First-principles data

Zr2S4Br3Cl [P1] was studied in LDA, where its direction-averaged hole mass mh (harmonic mean) equals 1.321 m0. GaS [R-3m] (-2% uniaxial strain along [11-20]) was studied in rev-vdW-DF2, where its strain energy per atom equals 2.808 meV atom⁻¹ and its axial stress under uniaxial loading (tensile positive) equals -2.055 GPa. tetragonal Hf2ZrRh [P4/mmm] (+1.6% uniaxial strain along [110]) was studied in r²SCAN, where its lowest ω_opt(Γ) (< 0 if imaginary) equals 74.10 1/cm. Within r²SCAN, tetragonal Zn4Cu [I4/mmm] (on the lattice of Pt4Cu) is found to have a mean nearest-neighbour (NN) spacing of 2.686 Å and an average distance from the Zn site to its 12 nearest neighbors of 2.757 Å. tetragonal FeBe3 [P4/mmm] (-1.6% uniaxial strain along [110]) was studied in GGA-PBEsol (remark: not the ground state), where its total magnetic moment per atom equals 0.0 μB per atom. rhombohedral AuInGe2O6 [R3] was studied in r²SCAN, where its mass density equals 8.582 g cm⁻³, its mean nearest-neighbour (NN) spacing equals 1.953 Å, its unit-cell edge length a equals 5.265 Å, its c-axis length equals 13.37 Å and its average distance from the Au site to its 3 nearest neighbors equals 2.260 Å. Within GGA-PBEsol, tetragonal Si2CGe [P-4m2] (at 2.5 GPa) is found to have an in-plane ρλ product of 17.21 10⁻¹⁶ Ω m² and an out-of-plane (c-axis) ρλ product of 45.33 10⁻¹⁶ Ω m². monoclinic WZr3Si3Ge [Pm] was studied in LDA, where its DOS within ~0.2 eV of EF equals 0.539 states/eV per atom. LiIrSSe [R3m] was studied in HSE, where its theoretical lowest direct band-gap energy E_dir equals 1.943 eV. Within r²SCAN+D3(BJ), trigonal Hf2SnS2Se4 [P3m1] is found to have an average volume per atom of 25 A^3/atom. Within rSCAN, Nb2W2TiC5 [P3m1] is found to have an average volume per atom of 11 A^3/atom. tetragonal CaCuAsN [P4/nmm] was studied in HSE, where its theoretical electronic band gap equals 0.0 eV. tetragonal ordered BeSn0.5Si0.5P2 [I-4] (+3% biaxial strain in the (001) plane) was studied in r²SCAN, where its theoretical lowest direct band-gap energy E_dir equals 1.523 eV. Within GGA-PBEsol, monoclinic Cs2CaMg2S4 [C2/m] is found to have a lowest ω_opt(Γ) (< 0 if imaginary) of 40.66 1/cm, an average ε∞ of 4.176 and a directionally averaged long-wavelength refractive index of 2.044. Within r²SCAN, monoclinic CaZn2Ge2 [C2/m] (on the lattice of SrZn2Ge2) (remark: doubtful) is found to have an intrinsic resistivity at 300 K of 63 μΩ·cm. Within r²SCAN, trigonal SrPtSO6 [P312] is found to have a lowest ω_opt(Γ) (< 0 if imaginary) of 126.4 1/cm, an average ε∞ of 4.279, a directionally averaged long-wavelength refractive index of 2.069 and an optical birefringence (extraordinary minus ordinary) of -0.469. rhombohedral ordered Cd0.4Hg0.2Zn0.4S [R3m] was studied in GGA-PBEsol, where its direction-averaged hole mass mh (harmonic mean) equals 0.325 m0, its GH equals 21.24 GPa, its E_Hill equals 57.51 GPa, its elastic constant C11 equals 91.10 GPa and its elastic constant C12 equals 51.10 GPa. tetragonal LuNbO4 [I41/amd] (at 6 GPa) was studied in HSE, where its theoretical lowest direct band-gap energy E_dir equals 5.647 eV. cubic ordered Hf0.5Ti0.5Al2 [F-43m] was studied in GGA-PBEsol, where its bulk elastic modulus equals 121 GPa. Within LAK, CdSnSeO6 [P312] is found to have an electron effective mass of 0.27 m0. tetragonal WPt3 [I4/mmm] (at 5 GPa) was studied in HSE, where its average volume per atom equals 15 A^3/atom. Within HSE, tetragonal ordered Hg0.5Mg0.5Se0.75Te0.25 [P-4m2] (+0.8% biaxial strain in the (100) plane) (remark: without LO-TO splitting) is found to have an ω_max(Γ) of 293 1/cm. orthorhombic TiAg [Pmma] was studied in GGA-PBEsol, where its total magnetic moment per atom equals 0.2 μB per atom. monoclinic ZrTe2S [P21/m] was studied in rVV10 (remark: without LO-TO splitting), where its ω_max(Γ) equals 285 1/cm.